crystal  space group  system  functional  result
cubic Bi₄Pt₃La₃  I4̄3d  -  DFT (PBE)  crystal density 11.27 g/cc; energy relative to the most stable decomposition products 26 meV/atom; cohesive energy of the solid 4.85 eV/atom; DOS at the Fermi level 0.84 per eV per atom
tetragonal Hg₄F₉  P4̄2m  -  r2SCAN meta-GGA  volume 13.4 Å³/atom
β-MnO2  P42/mnm  element: Mn  PBEsol+U+V  average Hubbard interaction ⟨U⟩ by the linear-response (LR) method 7.77 eV; metal–ligand Hubbard ⟨V⟩ (LR) 1.48 eV; d character of the VBM (PBEsol+U+V) 1 %
monoclinic PdRb₂I₅  C2/m  -  HSE06 hybrid DFT  calculated band gap 0.66 eV
ZnCoMn2O4  P-42m  -  r2SCAN+U  largest site-resolved magnetic moment 3.97 Bohr magnetons; Js 0.00 T; E(lowest non-FM order) − E(FM) -125 meV per magnetic atom
WCo3B2  P6/mmm  -  r2SCAN meta-GGA  net spin moment 0.00 Bohr magnetons per atom
monoclinic SnPbCs₂  C2/c  -  HSE06 hybrid DFT  calculated band gap 1.27 eV
orthorhombic IrHf  Cmcm  -  r2SCAN meta-GGA  crystal density 17.26 g/cc; cohesive energy of the solid 7.80 eV/atom; DOS at the Fermi level 0.312 per eV per atom
KTl4CuS3  Cm  -  r2SCAN+rVV10  E_form -0.48 eV/atom
cubic RhScNaAs  F4̄3m  -  HSE06 hybrid DFT  calculated min. direct gap 0.10 eV
monoclinic Mn₂CuK₃Te₄  Cm  -  r2SCAN meta-GGA  volume 33.6 Å³/atom
monoclinic MnNiK₂Cl₆  P2₁/c  -  r2SCAN+U+rVV10  crystal density 2.92 g/cc; energy relative to the most stable decomposition products 20 meV/atom
orthorhombic MnRbF₄  Pbam  transition: Curie  r2SCAN+U fit to orders, mean field  mean-field Curie temperature from energy mapping 129 K
monoclinic U₂AsSe  C2/c  -  r2SCAN+rVV10  crystal density 10.48 g/cc; energy relative to the most stable decomposition products 0 meV/atom; cohesive energy of the solid 5.74 eV/atom; DOS at the Fermi level 0.67 per eV per atom
alpha-CrF4  P42/mnm  -  r2SCAN+rVV10  Js 0.00 T; E(lowest non-FM order) − E(FM) -17 meV per magnetic atom
Fe2Cr2O5F3  Amm2  -  r2SCAN+U  E_form -2.17 eV/atom
RbTl2GaF6  Fm-3m  -  r2SCAN meta-GGA  net spin moment 0.00 Bohr magnetons per atom
orthorhombic Ba₂KO  Cmme  -  DFT (PBE)  crystal density 2.49 g/cc; energy relative to the most stable decomposition products -30 meV/atom; cohesive energy of the solid 3.23 eV/atom; DOS at the Fermi level 0.76 per eV per atom
tetragonal Mn₂KP₂  I4/mmm  -  r2SCAN meta-GGA  E(lowest non-FM order) − E(FM) -297 meV per magnetic atom
monoclinic Fe₂CoNa₂O₅  Pc  -  r2SCAN meta-GGA  volume 13.3 Å³/atom
rhombohedral NpMnF₆  R3̄  -  r2SCAN+U  E_form -3.59 eV/atom
KTaS3  Cc  -  r2SCAN+rVV10  crystal density 4.09 g/cc; energy relative to the most stable decomposition products 19 meV/atom; cohesive energy of the solid 5.00 eV/atom
Ba2HgSn  Fm-3m  -  r2SCAN meta-GGA  net spin moment 0.00 Bohr magnetons per atom
monoclinic NiCaSi₂O₆  C2/c  -  DFT (PBE)  largest site-resolved magnetic moment 1.60 Bohr magnetons; Js 0.00 T; E(lowest non-FM order) − E(FM) -6 meV per magnetic atom